Simulation summary

1. InP3 [R-3m, no. 166]: DFT (r2SCAN) plasma energy 1.7 eV, root mean square Fermi speed 0.47 ×10⁶ m/s, coupling weighted logarithmic mean phonon energy 17 meV, coupling weighted root mean square phonon energy 26 meV, lambda times mean square phonon energy 110 meV², phonon energy below which half of lambda lies 19 meV
2. Sc2InS [R3m]: DFT (r2SCAN) plasma energy 3.5 eV, root mean square Fermi speed 0.46 ×10⁶ m/s, coupling weighted logarithmic mean phonon energy 13 meV, coupling weighted root mean square phonon energy 20 meV, lambda times mean square phonon energy 120 meV², phonon energy below which half of lambda lies 14 meV
3. TbIr2Si2 [I4/mmm, no. 139]: DFT (r2SCAN) plasma energy (a) 3.9 eV, plasma energy (c) 5.5 eV
4. Sc3Cu4Ge2Si2 [Immm, no. 71]: DFT (r2SCAN) plasma energy 3.2 eV, root mean square Fermi speed 0.59 ×10⁶ m/s, coupling weighted logarithmic mean phonon energy 21 meV, coupling weighted root mean square phonon energy 25 meV, lambda times mean square phonon energy 81 meV², phonon energy below which half of lambda lies 23 meV
5. D022 TaPd3 [I4/mmm]: DFT (r2SCAN) plasma energy 4.6 eV, root mean square Fermi speed 0.61 ×10⁶ m/s, coupling weighted logarithmic mean phonon energy 15 meV, coupling weighted root mean square phonon energy 17 meV, lambda times mean square phonon energy 51 meV², phonon energy below which half of lambda lies 16 meV
6. ZrAuGa [P-6m2, no. 187]: PBEsol+SOC plasma energy 2.5 eV, root mean square Fermi speed 0.33 ×10⁶ m/s, states of both spins at Fermi level 0.37 per eV per atom, electron phonon coupling lambda 0.29, transport electron phonon coupling 0.28, phonon energy below which half of the transport coupling lies 12 meV
7. Sc5Bi4Te [I4/m, no. 87]: DFT (r2SCAN) plasma energy (a) 3.0 eV, plasma energy (c) 3.0 eV
8. Mg4AuIn2 [I4/mmm]: DFT (r2SCAN) plasma energy 6.9 eV, root mean square Fermi speed 1.17 ×10⁶ m/s, states of both spins at Fermi level 0.30 per eV per atom, electron phonon coupling lambda 0.34, transport electron phonon coupling 0.32, phonon energy below which half of the transport coupling lies 10 meV
9. SmCo2In [Pmma, no. 51]: DFT-PBEsol plasma energy (carriers by spin, each) 1.8 eV, states at Fermi level (carriers by spin, each) 0.70 per eV per atom, electron phonon coupling lambda (carriers by spin, each) 1.41, transport electron phonon coupling (carriers by spin, each) 1.11
10. La2Au3GaAl4 [P-4m2, no. 115]: PBEsol+SOC plasma energy 4.4 eV, root mean square Fermi speed 0.61 ×10⁶ m/s, states of both spins at Fermi level 0.40 per eV per atom, electron phonon coupling lambda 0.38, transport electron phonon coupling 0.39, phonon energy below which half of the transport coupling lies 11 meV
11. Y2AgAu3Al4 [P-4m2, no. 115]: PBEsol+SOC plasma energy 4.9 eV, root mean square Fermi speed 0.61 ×10⁶ m/s, states of both spins at Fermi level 0.46 per eV per atom, electron phonon coupling lambda 0.41, transport electron phonon coupling 0.43, phonon energy below which half of the transport coupling lies 12 meV
12. Sc2Ir5P2 [P4/mmm, no. 123]: DFT (r2SCAN) plasma energy (a) 3.6 eV, plasma energy (c) 2.9 eV
13. breithauptite (NiSb): DFT (r2SCAN) plasma energy 6.4 eV, root mean square Fermi speed 0.82 ×10⁶ m/s, coupling weighted logarithmic mean phonon energy 14 meV, coupling weighted root mean square phonon energy 17 meV, lambda times mean square phonon energy 79 meV², phonon energy below which half of lambda lies 15 meV
14. SrAu2Ga2 [P4/nmm, no. 129]: DFT (r2SCAN) plasma energy 5.2 eV, root mean square Fermi speed 0.75 ×10⁶ m/s, coupling weighted logarithmic mean phonon energy 6.6 meV, coupling weighted root mean square phonon energy 10 meV, lambda times mean square phonon energy 70 meV², phonon energy below which half of lambda lies 5.9 meV
15. YTiPt6 [P4/mmm, no. 123]: PBEsol+SOC plasma energy (a) 3.3 eV, plasma energy (c) 3.0 eV
16. Ta3W [P4/mmm]: DFT (r2SCAN) plasma energy 8.2 eV, root mean square Fermi speed 0.67 ×10⁶ m/s, coupling weighted logarithmic mean phonon energy 14 meV, coupling weighted root mean square phonon energy 16 meV, lambda times mean square phonon energy 170 meV², phonon energy below which half of lambda lies 15 meV